First-principles data

With rev-vdW-DF2, we obtain for atomic H adsorbed on Al/Ir-terminated IrAl(110) precovered with 2.9 N(CH3)2 per nm² (1.02 nm² cell) a smallest bond length between H of the adsorbate and Ir of the surface of 1.63 angstrom.